Computed values

Q: What does ωB97M-V/SMD//B3LYP-D4 with 12 explicit outer waters give for the [Ce(H₂PO₄)₂(H₂O)₇]²⁺ complex in water (tricapped trigonal prismatic, singlet, ligand bound by 2 phosphoryl O, protonated at phosphoryl O ×4; ligand, in any protonation state: phosphate)?
A: The summed IAO partial charge of the outer waters is 0.76 e.

Q: What does ωB97M-V/SMD//B3LYP-D4 with 12 explicit outer waters give for [Pb(C₃H₃O₄)(H₂O)₃]+ in water (seesaw, singlet, ligand bound by 1 carboxyl O, protonated at carboxyl O; ligand, in any protonation state: malonate)?
A: The summed IAO partial charge of the outer waters is 0.18 e.

Task: estimate the ωB97M-V/SMD//B3LYP-D4 with 12 explicit outer waters result for aqueous [Ir(C3H4N2)(H2O)5]³⁺ (octahedral, singlet, ligand bound by 1 ring N, protonated at ring N; ligand, in any protonation state: pyrazole).
Answer: summed IAO partial charge of the outer waters 0.84 e

Task: estimate the ωB97M-V/SMD//B3LYP-D4 with 12 explicit outer waters result for the [Cd(C₂H₃O₂)₂(H₂O)₃] species in an aqueous medium (pentagonal bipyramidal, singlet, ligand bound by 4 carboxyl O; ligand, in any protonation state: acetate).
Answer: summed IAO partial charge of the outer waters 0.01 e

Task: estimate the ωB97M-V/SMD//B3LYP-D4 with 12 explicit outer waters result for aqueous [La(SO4)2(H2O)7]⁻ (capped square antiprismatic, singlet, ligand bound by 2 sulfuryl O; ligand, in any protonation state: sulfate).
Answer: summed IAO partial charge of the outer waters -0.16 e

Task: estimate the ωB97M-V/SMD//B3LYP-D4 with 12 explicit outer waters result for the [Ru(H₂PO₄)(OH)₃(H₂O)₂] species in an aqueous medium (octahedral, triplet, ligand bound by 1 phosphoryl O, protonated at phosphoryl O ×2; ligand, in any protonation state: phosphate).
Answer: summed IAO partial charge of the outer waters 0.21 e

Q: What does ωB97M-V/SMD//B3LYP-D4 with 12 explicit outer waters give for the [Zn(C₇H₃NO₄)(H₂O)₃] species in an aqueous medium (octahedral, singlet, ligand bound by 2 carboxyl O and 1 ring N; ligand, in any protonation state: dipicolinate)?
A: The summed IAO partial charge of the outer waters is 0.10 e.

Task: estimate the ωB97M-V/SMD//B3LYP-D4 with 12 explicit outer waters result for the [Ag(NO₃)(OH)(H₂O)]⁻ anion in water (T-shaped, singlet, ligand bound by 1 O; ligand, in any protonation state: nitrate).
Answer: summed IAO partial charge of the outer waters -0.30 e

Task: estimate the ωB97M-V/SMD//B3LYP-D4 with 12 explicit outer waters result for the [Ni(C₂H₄NO₂)₃]⁻ anion in water (octahedral, triplet, ligand bound by 3 amine N and 3 carboxyl O; ligand, in any protonation state: glycinate).
Answer: summed IAO partial charge of the outer waters -0.52 e

Task: estimate the ωB97M-V/SMD//B3LYP-D4 with 12 explicit outer waters result for the [Ru(H₂PO₄)₃(H₂O)₃] species in an aqueous medium (octahedral, doublet, ligand bound by 3 phosphoryl O, protonated at phosphoryl O ×6; ligand, in any protonation state: phosphate).
Answer: summed IAO partial charge of the outer waters 0.37 e

Task: estimate the ωB97M-V/SMD//B3LYP-D4 with 12 explicit outer waters result for aqueous [Mo(H3SiO4)(H2O)5]²⁺ (octahedral, quartet, ligand bound by 1 O, protonated at O ×3; ligand, in any protonation state: silicate).
Answer: summed IAO partial charge of the outer waters 0.77 e